Computed values

## clean Ru(0001), surface Ru atom (bonded to H and 9 Ru, and to C of the adsorbate; level with the adsorbate-free surface's top heavy atom) beside the adsorbed product of the step AlMe3 → AlMe2* + Me*, adsorbed at an areal density of 0.99/nm²
r²SCAN ΔSCF on r²SCAN+rVV10 geometries results
remark: its lab check passed, but had no case like this; the product may have lower forms
EB(Ru 3d5/2) (EF = 0, calibrated to one experimental line): 279.81 eV
EB(Ru 3d5/2) − EB(substrate Ru 3d5/2): -0.19 eV
initial-state contribution to the Ru 3d5/2 core-level shift relative to the substrate peak: -0.16 eV
screening component of the substrate-referenced ruthenium 3d5/2 binding-energy shift: -0.03 eV